Task: estimate the GGA-PBEsol result for Sb substituting for Se (next to 1 Ag, 2 Al and 1 Sn) in AgAlSnSe4 (Imma) (1 in 16).
Answer: substitutional energy 1.76 eV

Q: What does HSE06 give for a bismuth dopant on a cadmium site (Bi_Cd) in cadmium indium oxide CdIn2O4 (I41/amd, #141) (on 1 of 4 sublattice sites) (remark: doubtful: it includes the strain energy of another functional's geometry)?
A: The substitutional energy is 1.71 eV.

Task: estimate the HSE06 result for an oxygen dopant on a carbon site (O_C) in 211 MAX phase V2AlC (on 1 of 8 sublattice sites) (remark: doubtful: it includes the strain energy of another functional's geometry).
Answer: substitutional energy -1.39 eV

Task: estimate the SG4 result for Hf substituting for Sc in MgScNiCu (F-43m) (1 in 8).
Answer: substitutional energy 0.01 eV

Task: estimate the r²SCAN result for Pd substituting for Ag (8-fold site) in SrAg4Zn (P-6m2) (1 in 24).
Answer: substitutional energy -0.68 eV

Q: What does PET-OMat-S (machine-learned potential) give for Ti substituting for Sc (12-fold site) in Sc5Pd4Si6 (C2/m) (1 in 10)?
A: The substitutional energy is 0.60 eV.

Task: estimate the r²SCAN result for a manganese dopant on a titanium site (Mn_Ti) in intermetallic TiRh5 (Cmmm, #65) (on 1 of 6 sublattice sites).
Answer: substitutional energy 1.78 eV

Task: estimate the GAM result for a barium dopant on a strontium site (Ba_Sr) (site 2 of 2) in strontium scandium iron oxide Sr3ScFe2O9 (P-3m1, #164) (on 1 of 9 sublattice sites) (remark: doubtful: it includes the strain energy of another functional's geometry).
Answer: substitutional energy 0.17 eV

Task: estimate the GGA-PBEsol result for a germanium dopant on an arsenic site (Ge_As) in Sc8CAs3S3 (R-3m, #166) (on 1 of 6 sublattice sites).
Answer: substitutional energy 1.32 eV

Task: estimate the GGA-PBEsol result for a mercury dopant on a zinc site (Hg_Zn) (site 4 of 7) in ordered Cd0.125Zn0.875S (Pm, #6) (on 1 of 14 sublattice sites).
Answer: substitutional energy 1.40 eV

Q: What does r²SCAN give for a scandium dopant on a zinc site (Sc_Zn) in hexagonal ZnTe (P63mc, #186) (on 1 of 18 sublattice sites)?
A: The substitutional energy is -0.21 eV.

Task: estimate the GGA-PBEsol result for a phosphorus dopant on an oxygen site (P_O) (site 4 of 4) in ordered Sn0.75Ge0.25O2 (Pmmm, #47) (on 1 of 16 sublattice sites).
Answer: substitutional energy 5.75 eV